## rhombohedral BaAgAl$_2$ intermetallic (R-3m)
HSE results
lowest optical-branch frequency at the BZ center (negative for an imaginary mode): 63.72 cm^-1

## tetragonal TaMoCo$_4$Al$_2$ intermetallic (P4/mmm), -0.75% (001) biaxial strain
GGA-PBEsol results
mean atomic volume: 12.5 A^3/atom

## CrSb2Se6 (R3)
rev-vdW-DF2 results
DOS near E$_F$ (about ±0.2 eV): 0.382 states/eV per atom
spin polarization P close to the Fermi level: 1.68 %
largest local magnetic moment (spin contribution): 2.447 μ_B

## tetragonal strontium zinc germanide (SrZn$_4$Ge$_3$) (P4/mmm)
r²SCAN results
DOS near E$_F$ (about ±0.2 eV): 0.206 states/eV per atom
G$_{VRH}$: 30.50 GPa
Young's modulus E in the Hill approximation: 79.53 GPa
elastic constant C$_{11}$: 96.27 GPa
elastic constant C$_{12}$: 50.57 GPa
elastic constant C$_{13}$: 53.07 GPa